Hg₃Zn₃SeS₃Te₂ (space group Cm)
functional: Stillinger-Weber (force field)
mean atomic volume: 26 Å3/atom

YC (space group C2/m), (010) surface, 8.7 Å film
functional: HSE
work function φ: 3.2 eV

ordered Cs₀.₂Rb₀.₈Br (space group Immm)
functional: HSE12s
calculated electronic band gap: 5.4 eV

IrAsTe (space group Pca2₁)
functional: MACE-MPA-0+D3(BJ) (machine-learned potential)
remark: without LO-TO splitting
highest-frequency Γ mode without LO–TO splitting: 240 cm-1

RbWCl₆ (space group R3̄m), W-site vanadium, 1 in 4
functional: r2SCAN+rVV10
remark: doubtful: the cells may be in different spin or electronic states, so their differences needn't come from the stated change
density of states within about 0.4 eV of the Fermi energy: 0.280 states/eV per atom

Mg₈Bi(101) surface (space group I4/mmm), 12.1 Å film
functional: HSEsol+SOC
calculated electronic band gap: 0.0 eV

PdNiGe (space group P6̄2m)
functional: HSE12s
density of states within about 0.2 eV of the Fermi energy: 0.207 states/eV per atom

Co₃Pd (space group P4/mmm), point defect Ir(Pd), 1 in 8
functional: PBEsol+DMFT
largest screened d-shell local moment in the paramagnetic phase: 1.139 μ_B
largest instantaneous d-shell magnetic moment: 1.733 μ_B

pyrochlore Ca₂Ta₂O₇, point defect C(O) (next to 4 Ca), 1 in 28
functional: r²SCAN
substitutional energy: 9.2 eV

Ti₃VTe₈ (space group R3̄m), sheet, 1 layer
functional: rVV10
density of states within about 0.2 eV of the Fermi energy: 0.640 states/eV per atom
spin polarisation near the Fermi level: 40.41 %
highest spin moment of any atom: 1.434 μ_B

willemite-II Si₃N₄ (space group I4̄3d), point defect C(N), 1 in 16
functional: HSE
calculated HOMO-LUMO gap: 2.646 eV
cell spin magnetic moment: 1 μ_B
highest spin moment of any atom: 0.414 μ_B

HfTa₃SiGe (space group C2)
functional: HSE
calculated electronic band gap: 0.0 eV